Task: estimate the r²SCAN result for Cd4MgZnSe5Te (space group Cm) (-2% biaxial strain in the (001) plane).
Answer: volume per atom 28 A^3/atom